Relaxed structures from a DFT study of interstitial Na at the Te core of the 30° Shockley partial in CdTe (F-43m)

They can include metastable forms and reference structures, such as a clean host or a free molecule. Learned potentials proposed many of the starting structures, and made any amorphous part.

The defect in the dipole's cell (Cd288NaTe288, charge +3), relaxed in r2SCAN:
577
Lattice="24.8616 -22.7179 1.0841 23.4425 22.7179 -1.3517 0 0 18.5481" pbc="T T T"
Cd 33.174 11.862 -0.653
Cd 17.1 11.769 -0.568
Te 17.132 14.622 -0.557
Te 27.875 7.081 -0.459
Cd 22.49 7.994 -0.462
Cd 30.534 8.054 -0.53
Te 22.478 10.834 -0.496
Te 30.515 10.885 -0.546
Cd 25.156 11.793 -0.492
Te 25.184 14.633 -0.461
Cd 19.826 15.552 -0.474
Cd 27.857 15.602 -0.5
Cd 27.948 4.25 -0.367
Te 19.892 18.4 -0.388
Te 27.926 18.442 -0.411
Cd 22.585 19.362 -0.367
Te 30.882 -0.507 -0.14
Cd 25.513 0.458 -0.146
Cd 33.493 0.518 -0.139
Cd 17.409 0.437 -0.008
Cd 23.023 -3.329 0.09
Cd 31.114 -3.343 0.1
Te 20.351 -4.263 0.201
Te 36.631 -4.207 0.196
Cd 20.435 -7.1 0.274
Cd 36.607 -7.088 0.306
Te 17.75 -8.002 0.423
Cd 12.411 -7.104 0.639
Cd 39.34 -3.386 0.605
Cd 15.062 -3.303 0.58
Te 12.412 -4.27 0.749
Te 9.736 -8.027 0.756
Cd 12.607 0.494 0.769
Cd 7.152 -3.296 0.871
Te 39.599 -0.51 0.913
Te 47.603 -0.513 0.858
Cd 44.952 0.456 0.922
Te 7.358 -0.454 0.997
Cd 4.678 0.486 1.077
Te 15.134 -0.569 1.278
Te 4.869 3.321 1.302
Cd 7.552 4.28 1.298
Cd 39.951 4.369 1.325
Te 12.975 3.333 1.362
Te 7.641 7.117 1.403
Te 39.924 7.173 1.415
Cd 10.33 8.04 1.473
Cd 37.238 0.756 1.557
Te 37.249 3.511 1.632
Cd 15.735 4.23 1.597
Cd 34.531 8.121 1.631
Cd 13.066 11.809 1.615
Te 15.738 7.05 1.696
Te 34.528 10.937 1.655
Te 31.892 7.113 1.784
Cd 18.445 7.971 1.795
Te 18.441 10.817 1.759
Te 26.499 10.856 1.827
Cd 21.128 11.764 1.82
Cd 29.168 11.826 1.776
Te 21.16 14.609 1.843
Te 29.188 14.662 1.815
Te 21.25 3.256 1.898
Cd 31.933 4.291 1.862
Te 23.844 7.063 1.866
Cd 26.519 8.021 1.856
Cd 23.842 15.569 1.859
Te 23.909 18.411 1.945
Cd 26.586 19.389 1.911
Te 29.304 3.29 1.956
Cd 23.925 4.23 1.955
Te 26.885 -0.5 2.172
Te 34.873 -0.502 2.191
Cd 21.58 0.438 2.22
Cd 29.535 0.467 2.162
Te 18.93 -0.516 2.318
Cd 24.396 -18.458 2.439
Te 24.403 -4.275 2.395
Te 32.504 -4.258 2.432
Cd 27.073 -3.332 2.374
Te 21.717 -19.435 2.518
Te 24.47 -15.623 2.531
Cd 27.147 -14.662 2.485
Te 27.179 -11.823 2.524
Cd 29.858 -10.879 2.517
Te 29.858 -8.034 2.489
Cd 24.473 -7.112 2.498
Cd 32.541 -7.115 2.528
Cd 35.196 -3.368 2.477
Cd 19.174 -14.642 2.627
Te 35.238 -11.83 2.58
Cd 21.832 -10.887 2.585
Te 21.8 -8.055 2.57
Te 37.951 -8.045 2.642
Cd 19.053 -3.343 2.554
Te 19.153 -11.821 2.676
Cd 40.651 -7.155 2.842
Cd 16.444 -7.142 2.799
Cd 13.768 -10.871 2.869
Te 13.759 -8.045 2.94
Te 16.406 -4.314 2.877
Te 40.707 -4.292 2.922
Cd 43.421 -3.374 3.015
Cd 8.41 -7.078 3.084
Cd 11.133 -3.267 3.082
Te 8.466 -4.24 3.187
Te 43.6 -0.527 3.228
Te 11.33 -0.414 3.249
Cd 40.988 0.507 3.238
Te 3.304 -0.485 3.37
Cd 0.641 0.469 3.442
Cd 8.64 0.508 3.353
Na 14.433 1.496 3.52
Te 8.889 3.336 3.627
Te 41.182 3.31 3.628
Cd 11.575 4.271 3.691
Cd 38.583 8.094 3.749
Te 11.676 7.096 3.809
Te 35.894 7.204 3.94
Te 14.406 10.835 3.947
Cd 35.854 4.407 3.965
Cd 14.377 7.982 4.015
Cd 33.169 11.846 3.981
Te 17.123 3.165 4.065
Te 19.778 7.003 4.131
Cd 30.535 8.049 4.105
Te 22.463 10.814 4.142
Te 30.509 10.877 4.089
Cd 17.097 11.764 4.073
Cd 25.141 11.779 4.146
Te 17.129 14.617 4.079
Cd 27.839 15.592 4.137
Te 33.281 3.318 4.189
Cd 19.886 4.167 4.196
Te 27.876 7.081 4.174
Cd 22.468 7.971 4.178
Te 25.168 14.62 4.176
Cd 19.822 15.549 4.161
Te 19.887 18.397 4.247
Te 27.895 18.431 4.226
Te 25.3 3.286 4.28
Cd 27.958 4.253 4.266
Cd 22.578 19.362 4.266
Te 22.949 -0.515 4.521
Te 30.882 -0.507 4.498
Cd 25.593 0.467 4.497
Cd 33.495 0.515 4.498
Cd 28.39 -18.444 4.708
Te 28.436 -4.266 4.703
Cd 23.095 -3.347 4.73
Cd 31.114 -3.343 4.736
Cd 17.76 0.428 4.705
Te 25.709 -19.417 4.752
Cd 20.426 -18.453 4.843
Te 28.478 -15.606 4.801
Cd 31.158 -14.649 4.803
Te 31.207 -11.807 4.84
Cd 25.835 -10.885 4.842
Te 25.819 -8.046 4.819
Cd 28.495 -7.109 4.802
Te 20.44 -4.32 4.823
Te 36.629 -4.205 4.833
Te 20.469 -15.625 4.94
Cd 23.148 -14.669 4.855
Te 23.158 -11.834 4.901
Cd 33.895 -10.878 4.895
Te 33.916 -8.022 4.858
Cd 20.477 -7.154 4.911
Cd 36.603 -7.085 4.945
Cd 17.821 -10.954 5.022
Te 17.819 -8.132 5.055
Te 15.119 -11.807 5.171
Cd 39.34 -3.385 5.243
Cd 12.405 -7.147 5.269
Cd 15.093 -3.542 5.265
Te 9.726 -8.046 5.393
Te 12.392 -4.309 5.386
Cd 7.117 -3.309 5.509
Te 47.6 -0.511 5.483
Te 7.255 -0.464 5.627
Te 39.603 -0.511 5.553
Cd 44.949 0.458 5.554
Cd 4.593 0.497 5.704
Cd 12.335 0.402 5.788
Te 4.852 3.326 5.945
Cd 7.535 4.291 5.946
Te 12.971 3.223 6.002
Cd 39.95 4.361 5.966
Te 7.631 7.126 6.043
Te 15.044 -0.701 6.061
Te 39.925 7.164 6.054
Cd 10.324 8.036 6.131
Cd 37.239 0.75 6.201
Te 37.248 3.505 6.272
Te 15.725 6.961 6.329
Cd 34.529 8.109 6.269
Te 34.52 10.924 6.291
Cd 13.064 11.806 6.255
Cd 15.739 4.105 6.375
Te 31.889 7.109 6.421
Cd 18.413 7.942 6.442
Te 18.43 10.792 6.393
Cd 29.16 11.806 6.414
Te 21.261 3.265 6.545
Cd 31.934 4.288 6.501
Te 23.845 7.062 6.501
Cd 26.52 8.015 6.492
Te 26.49 10.848 6.464
Cd 21.114 11.751 6.457
Te 21.15 14.598 6.479
Te 29.163 14.64 6.452
Cd 23.83 15.562 6.496
Te 29.305 3.29 6.593
Cd 23.942 4.232 6.585
Te 23.892 18.405 6.581
Cd 26.566 19.388 6.551
Te 26.903 -0.498 6.837
Te 34.87 -0.502 6.832
Cd 21.693 0.469 6.84
Cd 29.55 0.469 6.811
Cd 27.092 -3.331 7.022
Te 19.068 -0.584 6.963
Cd 24.389 -18.454 7.075
Cd 27.141 -14.658 7.121
Te 29.853 -8.031 7.128
Cd 24.485 -7.118 7.147
Te 24.426 -4.28 7.058
Te 32.5 -4.255 7.072
Cd 35.193 -3.368 7.116
Te 21.71 -19.432 7.157
Te 24.463 -15.619 7.171
Te 27.172 -11.819 7.162
Te 35.236 -11.833 7.223
Cd 21.835 -10.897 7.233
Cd 29.852 -10.876 7.155
Te 21.814 -8.065 7.234
Cd 32.536 -7.112 7.167
Cd 19.135 -3.433 7.159
Cd 19.18 -14.664 7.279
Te 19.161 -11.846 7.345
Te 37.95 -8.048 7.278
Cd 16.472 -7.338 7.406
Te 16.537 -4.514 7.444
Cd 13.762 -10.9 7.505
Cd 40.65 -7.157 7.48
Te 13.751 -8.075 7.575
Te 40.706 -4.295 7.559
Cd 8.385 -7.124 7.724
Cd 11.079 -3.401 7.738
Cd 43.42 -3.375 7.652
Te 8.403 -4.291 7.821
Te 43.608 -0.528 7.866
Cd 40.995 0.504 7.877
Te 11.03 -0.554 8.015
Te 3.269 -0.486 8.015
Cd 8.425 0.547 7.999
Cd 0.611 0.469 8.081
Te 8.891 3.339 8.262
Te 41.183 3.308 8.269
Cd 11.619 4.21 8.365
Te 11.682 7.05 8.44
Cd 38.583 8.091 8.387
Cd 35.854 4.407 8.604
Te 35.894 7.204 8.579
Cd 14.385 7.956 8.639
Te 14.405 10.815 8.577
Cd 33.174 11.848 8.621
Te 17.205 3.218 8.71
Cd 30.537 8.05 8.744
Te 30.514 10.878 8.726
Cd 17.092 11.755 8.706
Te 17.127 14.609 8.714
Te 33.281 3.316 8.828
Cd 19.889 4.212 8.847
Te 19.802 7.044 8.765
Te 27.878 7.082 8.812
Cd 22.489 7.993 8.817
Te 22.469 10.83 8.779
Cd 25.147 11.785 8.785
Te 25.163 14.624 8.813
Cd 19.819 15.545 8.799
Cd 27.834 15.589 8.778
Te 15.086 -0.69 8.901
Te 25.301 3.289 8.919
Cd 27.959 4.253 8.903
Te 19.884 18.394 8.886
Te 27.877 18.426 8.863
Cd 22.575 19.36 8.909
Cd 33.494 0.513 9.144
Te 22.938 -0.503 9.193
Te 30.881 -0.505 9.151
Cd 17.718 0.464 9.21
Cd 25.586 0.471 9.154
Cd 28.373 -18.436 9.349
Te 25.697 -19.417 9.39
Te 28.472 -15.6 9.438
Cd 31.151 -14.646 9.447
Cd 28.495 -7.109 9.447
Te 28.438 -4.265 9.357
Cd 23.1 -3.335 9.378
Cd 31.115 -3.342 9.381
Cd 20.427 -18.453 9.489
Cd 23.147 -14.666 9.5
Te 31.204 -11.804 9.476
Cd 25.833 -10.884 9.487
Cd 33.893 -10.877 9.535
Te 25.819 -8.044 9.474
Te 33.915 -8.021 9.494
Te 20.446 -4.307 9.501
Te 36.628 -4.206 9.47
Te 20.469 -15.625 9.599
Te 23.157 -11.832 9.555
Cd 20.475 -7.141 9.56
Cd 36.603 -7.086 9.581
Cd 17.825 -10.956 9.689
Te 17.825 -8.135 9.736
Cd 15.135 -3.52 9.677
Te 15.122 -11.811 9.811
Cd 12.422 -7.136 9.916
Cd 39.339 -3.386 9.879
Te 9.74 -8.044 10.026
Te 12.44 -4.302 10.022
Te 47.6 -0.514 10.135
Cd 7.098 -3.316 10.152
Te 39.604 -0.51 10.189
Cd 12.551 0.458 10.205
Cd 44.95 0.453 10.198
Te 7.169 -0.474 10.3
Cd 4.528 0.507 10.364
Te 13.057 3.222 10.641
Te 4.846 3.331 10.577
Cd 7.537 4.288 10.586
Cd 39.952 4.369 10.604
Te 7.635 7.124 10.676
Te 39.925 7.173 10.697
Cd 37.245 0.757 10.839
Cd 10.336 8.02 10.758
Te 37.25 3.512 10.912
Cd 34.531 8.117 10.907
Te 34.528 10.933 10.93
Cd 13.066 11.8 10.883
Cd 15.797 4.113 11.005
Te 15.739 6.976 10.962
Te 18.434 10.807 11.031
Cd 29.169 11.816 11.05
Cd 31.933 4.289 11.139
Te 23.854 7.068 11.138
Te 31.892 7.111 11.061
Cd 18.421 7.957 11.076
Cd 26.527 8.021 11.13
Te 26.5 10.855 11.101
Cd 21.119 11.759 11.097
Te 21.153 14.605 11.118
Te 29.178 14.651 11.085
Cd 23.833 15.565 11.138
Te 21.267 3.282 11.182
Te 29.302 3.291 11.233
Cd 23.941 4.235 11.226
Te 23.896 18.408 11.223
Cd 26.572 19.386 11.197
Te 26.884 -0.495 11.497
Te 34.878 -0.5 11.473
Cd 21.56 0.465 11.469
Cd 29.534 0.47 11.458
Te 18.912 -0.505 11.563
Cd 24.386 -18.455 11.717
Te 24.409 -4.267 11.719
Te 32.504 -4.255 11.712
Cd 27.079 -3.328 11.67
Te 21.711 -19.437 11.799
Te 24.466 -15.621 11.812
Cd 27.143 -14.659 11.765
Te 27.177 -11.821 11.803
Cd 29.855 -10.877 11.796
Te 29.858 -8.032 11.768
Cd 24.473 -7.105 11.794
Cd 32.54 -7.111 11.805
Cd 35.196 -3.366 11.754
Cd 19.055 -3.341 11.773
Cd 19.176 -14.643 11.932
Te 35.239 -11.845 11.852
Cd 21.829 -10.878 11.881
Te 37.951 -8.053 11.911
Te 21.8 -8.045 11.894
Te 19.155 -11.822 12.021
Cd 16.455 -7.162 12.023
Te 16.429 -4.341 12.026
Cd 13.771 -10.883 12.14
Cd 40.65 -7.159 12.114
Te 13.77 -8.06 12.213
Te 40.706 -4.296 12.195
Cd 43.42 -3.377 12.291
Cd 11.103 -3.299 12.35
Cd 8.401 -7.103 12.351
Te 8.441 -4.271 12.44
Te 11.156 -0.469 12.478
Te 43.604 -0.53 12.507
Cd 40.993 0.508 12.516
Cd 8.528 0.524 12.578
Te 3.269 -0.489 12.694
Cd 0.612 0.468 12.738
Te 8.909 3.334 12.886
Te 41.183 3.312 12.907
Cd 11.647 4.185 12.95
Cd 38.588 8.114 13.027
Te 11.69 7.041 13.067
Cd 35.855 4.418 13.242
Te 35.899 7.216 13.217
Te 14.406 10.827 13.211
Te 14.941 -0.62 13.319
Cd 14.383 7.969 13.259
Cd 17.094 11.763 13.343
Cd 33.175 11.856 13.257
Te 17.209 3.236 13.357
Te 19.81 7.055 13.4
Cd 30.536 8.051 13.382
Te 22.478 10.838 13.416
Te 30.516 10.881 13.363
Cd 25.156 11.794 13.421
Te 17.129 14.617 13.352
Te 25.178 14.633 13.45
Cd 19.822 15.55 13.438
Cd 27.851 15.598 13.412
Te 33.283 3.323 13.466
Cd 19.88 4.218 13.478
Cd 27.951 4.249 13.544
Te 27.878 7.08 13.451
Cd 22.494 8 13.451
Te 19.888 18.398 13.525
Te 27.912 18.436 13.498
Te 25.292 3.287 13.56
Cd 22.581 19.36 13.551
Te 22.839 -0.486 13.831
Te 30.886 -0.504 13.785
Cd 25.505 0.462 13.79
Cd 33.498 0.52 13.78
Cd 17.453 0.421 13.86
Te 25.702 -19.418 14.027
Cd 28.38 -18.44 13.987
Te 28.438 -4.266 13.995
Cd 23.034 -3.318 14.018
Cd 31.115 -3.341 14.019
Cd 20.427 -18.451 14.128
Te 28.479 -15.603 14.077
Cd 23.15 -14.664 14.139
Cd 31.161 -14.652 14.084
Te 31.211 -11.809 14.113
Cd 25.838 -10.884 14.125
Te 25.822 -8.045 14.109
Te 33.919 -8.024 14.128
Cd 28.498 -7.108 14.084
Te 20.362 -4.25 14.131
Te 36.631 -4.207 14.106
Te 20.473 -15.623 14.238
Te 23.162 -11.83 14.191
Cd 33.899 -10.88 14.162
Cd 20.436 -7.086 14.199
Cd 36.607 -7.087 14.214
Cd 17.798 -10.845 14.331
Cd 15.052 -3.23 14.31
Te 17.761 -8.014 14.383
Te 15.122 -11.785 14.454
Cd 12.416 -7.118 14.533
Cd 39.341 -3.386 14.516
Te 12.429 -4.291 14.625
Te 9.738 -8.036 14.659
Cd 12.774 0.454 14.725
Cd 7.139 -3.306 14.775
Te 39.602 -0.51 14.825
Te 47.601 -0.515 14.787
Cd 44.95 0.451 14.839
Te 7.28 -0.464 14.922
Cd 4.62 0.495 15.003
Te 4.864 3.326 15.21
Cd 7.554 4.278 15.204
Cd 39.954 4.375 15.241
Te 13.04 3.258 15.282
Te 7.645 7.117 15.313
Te 39.927 7.18 15.331
Cd 10.34 8.031 15.37
Cd 37.245 0.761 15.476
Te 37.252 3.516 15.547
Cd 34.533 8.131 15.544
Cd 13.067 11.808 15.516
Cd 15.755 4.165 15.589
Te 15.743 7.018 15.596
Te 34.532 10.948 15.568
Te 31.894 7.118 15.698
Cd 18.433 7.971 15.706
Te 18.442 10.819 15.668
Te 26.504 10.857 15.738
Cd 21.127 11.768 15.732
Cd 29.172 11.824 15.686
Te 29.19 14.659 15.723
Te 21.252 3.284 15.82
Cd 31.931 4.294 15.776
Te 23.852 7.064 15.775
Cd 26.524 8.022 15.767
Te 21.162 14.613 15.755
Cd 23.845 15.571 15.773
Cd 26.595 19.389 15.829
Te 29.301 3.293 15.871
Cd 23.932 4.229 15.867
Te 23.916 18.413 15.859
Te 26.872 -0.497 16.104
Te 34.88 -0.5 16.107
Cd 21.448 0.463 16.123
Cd 29.523 0.47 16.081
Te 18.768 -0.48 16.225
Te 24.389 -4.267 16.332
Te 32.508 -4.257 16.346
Cd 27.061 -3.33 16.297
Te 21.716 -19.439 16.433
Cd 24.393 -18.458 16.354
Te 24.473 -15.624 16.446
Cd 27.149 -14.663 16.401
Te 27.184 -11.824 16.437
Cd 29.861 -10.88 16.43
Te 29.863 -8.035 16.402
Cd 24.466 -7.103 16.42
Cd 32.545 -7.114 16.439
Cd 35.2 -3.367 16.389
Cd 18.993 -3.314 16.438
Te 35.241 -11.837 16.485
Cd 21.827 -10.866 16.507
Te 21.789 -8.034 16.506
Te 37.952 -8.046 16.549
Cd 19.171 -14.619 16.556
Te 19.147 -11.796 16.628
Cd 16.393 -7.005 16.681
Te 16.302 -4.159 16.698
Cd 13.772 -10.849 16.78
Cd 40.652 -7.156 16.752
Te 40.707 -4.294 16.833
Te 13.751 -8.022 16.853
Cd 43.42 -3.376 16.929
Cd 8.413 -7.085 16.988
Cd 11.144 -3.324 16.964
Te 11.338 -0.47 17.018
Te 8.464 -4.25 17.083
Te 43.6 -0.529 17.145
Cd 8.666 0.503 17.206
Cd 40.99 0.507 17.15
Te 3.312 -0.486 17.32
Cd 0.648 0.466 17.371
Te 8.909 3.328 17.525
Te 41.184 3.311 17.54
Cd 11.598 4.259 17.513
Te 11.686 7.089 17.706
Cd 38.587 8.117 17.66
Cd 35.855 4.42 17.876
Te 35.899 7.218 17.851
Cd 14.386 7.995 17.889
Te 14.407 10.848 17.852
Te 17.172 3.233 17.958
Te 19.804 7.043 18.036
Te 33.284 3.322 18.099
Cd 19.86 4.204 18.109
Te 25.289 3.285 18.199
Te 22.851 -0.497 18.421
Cd 28.393 -18.447 18.62
Te 28.437 -4.268 18.616
Te 25.713 -19.419 18.663
Te 28.485 -15.609 18.714
Cd 31.164 -14.653 18.715
Te 25.822 -8.047 18.731
Cd 28.498 -7.11 18.714
Cd 20.428 -18.452 18.757
Cd 23.151 -14.666 18.768
Te 23.163 -11.832 18.811
Te 31.212 -11.81 18.75
Cd 25.839 -10.886 18.755
Cd 33.9 -10.88 18.798
Te 33.92 -8.024 18.767
Te 20.474 -15.624 18.853
Cd 17.794 -10.835 18.939
Te 15.12 -11.782 19.084
